Simulation summary

We ran optB88-vdW on rev-vdW-DF2 geometries on an ordered monolayer of the amine C12H27N (R-NH2 → RNH2*, R = dodecyl) on bare θ-TaN(0001), ending in Ta (3.84 molecules per nm², 2 per cell) (remark: not checked against measurements; noisy by about 0.05 eV) and found that its work function of the surface without the monolayer is 5.26 eV. We ran r2SCAN+rVV10 on rev-vdW-DF2 geometries on an ordered monolayer of the thiol C11H22S (R-SH → RS* + ½ H2, R = undec-10-enyl) on bare Al(111) surface (3.63 molecules per nm², 1 per cell) (remark: not checked against measurements) and found that its work function of the surface without the monolayer is 4.17 eV. When an ordered monolayer of the phosphonic acid C6H6F9O3P (R-PO(OH)2 → RPO3H* + ½ H2, R = 1H,1H,2H,2H-perfluorohexyl) on bare Ir(111) surface (2.62 molecules per nm², 1 per cell) is calculated with rev-vdW-DF2 (remark: not checked against measurements), the work function of the surface without the monolayer is 5.79 eV.